DFT results

Task: estimate the RPBE on rescaled PBEsol geometries result for the solute Sn on the (111) surface of Ir [Fm-3m] (unreconstructed, with the B step (close-packed, with a triangular microfacet), on the vicinal (332) surface with terraces 12.5 Å wide, one Sn per 8.1 Å of step) (remark: the same calculation in r2SCAN+rVV10 missed its lab check).
Answer: terrace-to-step segregation energy (lowest-energy site on each, positive for enrichment at steps) 0.56 eV, change in step energy per unit length on moving Sn from the terrace to the step -68 meV/Å, base-10 logarithm of the occupation of the most favourable step site relative to the most favourable terrace site (dilute Boltzmann approximation, 25 °C) 9.4, base-10 logarithm of the occupation of the most favourable step site relative to the most favourable terrace site (dilute Boltzmann approximation, 200 °C) 6.0 and base-10 logarithm of the occupation of the most favourable step site relative to the most favourable terrace site (dilute Boltzmann approximation, 400 °C) 4.2

Task: estimate the PBEsol result for the C adatom on the (110) surface of W [Im$\bar{3}$m, No. 229] (on unreconstructed stepped (5 4 $\bar{1}$) with 11.6 Å terraces and step edges parallel to [1$\bar{1}$1], one C every 8.2 Å along the step direction) (remark: the same calculation in r2SCAN+rVV10 missed its lab check).
Answer: terrace-to-step segregation energy (lowest-energy site on each, positive for enrichment at steps) -0.15 eV, change in step energy per unit length on moving C from the terrace to the step 19 meV/Å, base-10 logarithm of the occupation of the most favourable step site relative to the most favourable terrace site (dilute Boltzmann approximation, 25 °C) -2.6, base-10 logarithm of the occupation of the most favourable step site relative to the most favourable terrace site (dilute Boltzmann approximation, 200 °C) -1.6 and base-10 logarithm of the occupation of the most favourable step site relative to the most favourable terrace site (dilute Boltzmann approximation, 400 °C) -1.1

Q: What does RPBE on rescaled PBEsol geometries give for the germanium impurity atom on the (100) facet of Cu [Fm$\bar{3}$m, No. 225] (on unreconstructed stepped (9 $\bar{1}$ 1) with 11.4 Å terraces and step edges parallel to [011], one Ge every 7.6 Å along the step direction) (remark: the same calculation in r2SCAN+rVV10 missed its lab check)?
A: The terrace-to-step segregation energy (lowest-energy site on each, positive for enrichment at steps) is 0.15 eV, the change in step energy per unit length on moving Ge from the terrace to the step is -20 meV/Å, the base-10 logarithm of the occupation of the most favourable step site relative to the most favourable terrace site (dilute Boltzmann approximation, 25 °C) is 2.6, the base-10 logarithm of the occupation of the most favourable step site relative to the most favourable terrace site (dilute Boltzmann approximation, 200 °C) is 1.6 and the base-10 logarithm of the occupation of the most favourable step site relative to the most favourable terrace site (dilute Boltzmann approximation, 400 °C) is 1.2.